Simulation summary

Task: estimate the HSE06+rVV10 on r2SCAN+rVV10 geometries result for one Cr atom on a substrate-free 1H-MoS2 single layer with an isolated S vacancy in the upper atomic plane of S (where it lands from above, in a periodic sheet of 80 atoms).
Answer: highest filled level relative to the vacuum (on the atom's side) -5.72 eV and lowest empty level relative to the vacuum (on the atom's side) -4.59 eV

Q: What does r2SCAN+rVV10 give for one lithium atom on an unsupported, defect-free monolayer of 1T-HfSe2 (where it lands, in a periodic sheet of 48 atoms) (remark: the spin state depends on the k-mesh)?
A: The highest filled level relative to the vacuum (on the atom's side) is -4.63 eV and the lowest empty level relative to the vacuum (on the atom's side) is -4.56 eV.

Task: estimate the r2SCAN+rVV10 result for one In atom on a perfect, vacancy-free 1H-WSe2 ML sheet (freestanding) (where it lands, in a periodic sheet of 81 atoms) (remark: the spin state depends on the k-mesh).
Answer: highest filled level relative to the vacuum (on the atom's side) -3.38 eV and lowest empty level relative to the vacuum (on the atom's side) -3.29 eV

Q: What does r2SCAN+rVV10 give for one Sr atom on a substrate-free 1H-WS2 single layer with an isolated S vacancy in the upper atomic plane of S (where it lands from above, in a periodic sheet of 80 atoms)?
A: The highest filled level relative to the vacuum (on the atom's side) is -4.33 eV and the lowest empty level relative to the vacuum (on the atom's side) is -3.59 eV.

Q: What does r2SCAN+rVV10 give for one Zr atom on suspended single-layer 1H-WS2 with a vacancy cluster of one W plus three nearest-neighbour S atoms, cut from the top face (where it lands from above, in a periodic sheet of 77 atoms)?
A: The highest filled level relative to the vacuum (on the atom's side) is -5.81 eV and the lowest empty level relative to the vacuum (on the atom's side) is -5.57 eV.

Task: estimate the HSE06+rVV10 on r2SCAN+rVV10 geometries result for Sn (single atom) / free-standing 1L h-BN with divacancy (where it lands, in a periodic sheet of 70 atoms).
Answer: highest filled level relative to the vacuum (on the atom's side) -5.94 eV and lowest empty level relative to the vacuum (on the atom's side) -2.34 eV

Task: estimate the r2SCAN+rVV10 result for one Sb atom on free-standing pristine monolayer 1T-PtS2 (where it lands, in a periodic sheet of 48 atoms).
Answer: highest filled level relative to the vacuum (on the atom's side) -5.62 eV and lowest empty level relative to the vacuum (on the atom's side) -4.95 eV

Task: estimate the HSE06+rVV10 on r2SCAN+rVV10 geometries result for one Cu atom on free-standing monolayer 1H-WSe2 with two Se vacancies, one in each face and as close as they can be (where it lands, in a periodic sheet of 79 atoms).
Answer: highest filled level relative to the vacuum (on the atom's side) -4.79 eV and lowest empty level relative to the vacuum (on the atom's side) -3.94 eV

Q: What does r2SCAN+rVV10 give for Hf adatom on freestanding h-BN monolayer with a one-ring, six-atom pore, 6 rim atoms each bonded to one H (where it lands, in a periodic sheet of 72 atoms)?
A: The highest filled level relative to the vacuum (on the atom's side) is -3.84 eV and the lowest empty level relative to the vacuum (on the atom's side) is -2.53 eV.

Task: estimate the HSE06+rVV10 on r2SCAN+rVV10 geometries result for one Ni atom on suspended single-layer 1H-WS2 with a vacancy cluster of one W plus three nearest-neighbour S atoms, cut from the top face (where it lands from above, in a periodic sheet of 77 atoms).
Answer: highest filled level relative to the vacuum (on the atom's side) -5.84 eV and lowest empty level relative to the vacuum (on the atom's side) -5.03 eV

Task: estimate the HSE06+rVV10 on r2SCAN+rVV10 geometries result for single Mn atom on freestanding InSe monolayer with one Se vacancy in the top Se layer (where it lands from above, in a periodic sheet of 63 atoms).
Answer: highest filled level relative to the vacuum (on the atom's side) -5.35 eV and lowest empty level relative to the vacuum (on the atom's side) -4.44 eV

Q: What does HSE06+rVV10 on r2SCAN+rVV10 geometries give for single Cu atom on freestanding monolayer 1H-WS2 with one W and its six coordinating S atoms removed (where it lands, in a periodic sheet of 74 atoms)?
A: The highest filled level relative to the vacuum (on the atom's side) is -5.96 eV and the lowest empty level relative to the vacuum (on the atom's side) is -5.38 eV.